DFT results

compound & case & method & remark & energy of the heaped or upright form less the flat-lying form [eV] \\
\hline
Au2 cluster on Ag(111) & adsorption only, no surface reaction & RPBE & the same calculation in r2SCAN+rVV10 missed its lab check & 0.72 \\
Ag6 cluster on Pt(111) & adsorption only, no surface reaction & r2SCAN+rVV10 & this method missed its lab check; the program warned about an electronic state & 0.67 \\
GaN(10$\bar{1}$0)-supported Ni_3 cluster (bare support) & adsorption only, no surface reaction & rev-vdW-DF2 & the same calculation in r2SCAN+rVV10 missed its lab check & 0.83 \\
5-atom Mo cluster on bare C54-TiSi2(001) & adsorption only, no surface reaction & DFT-PBEsol & the same calculation in r2SCAN+rVV10 missed its lab check; rests on an intact structure that is metastable against reacting with the surface; the thin slab distorts; the surface is metastable, as it has a lower form & -0.29 \\
Bi 6-mer on monolayer hexagonal BN & adsorption only, no surface reaction & rev-vdW-DF2 & the same calculation in r2SCAN+rVV10 missed its lab check; the flat form may be barely stable, or a saddle & -2.10 \\
Ag 5-atom cluster supported on TiN(111) with a complete O layer occupying the next layer of N sites & adsorption only, no surface reaction & DFT-PBEsol & the same calculation in r2SCAN+rVV10 missed its lab check; the flat form may be barely stable, or a saddle; an idealized termination; the flat form isn't level & -0.71 \\
Ti5 cluster on Mo(110) & adsorption only, no surface reaction & r2SCAN+rVV10 & this method missed its lab check & 1.76 \\
W3 cluster on Cu(100) & adsorption only, no surface reaction & DFT-PBEsol & the same calculation in r2SCAN+rVV10 missed its lab check & 1.71 \\
adsorbed Ag cluster of size n = 4 on an isolated MoS$_{2}$ monolayer with a 1/16 fraction of S vacancies in its top S plane & adsorption only, no surface reaction & DFT-PBEsol & the same calculation in r2SCAN+rVV10 missed its lab check; the flat form isn't level & -0.37 \\
Ir_2 cluster on monolayer WS$_{2}$ & adsorption only, no surface reaction & r2SCAN+rVV10 & this method missed its lab check; rests on an intact structure that is metastable against reacting with the surface; the flat form isn't level & -0.10 \\
Ta_4/WC(0001)-W (clean surface, W-terminated) & adsorption only, no surface reaction & RPBE & the same calculation in r2SCAN+rVV10 missed its lab check & 0.87 \\
a 4-atom Mo cluster on α-cristobalite SiO2(101) with 4.9 NH2 per nm² & unreacted with the surface & r2SCAN+rVV10 & this method missed its lab check; may include a change of the surface itself; the surface is metastable, as it has a lower form & -0.44 \\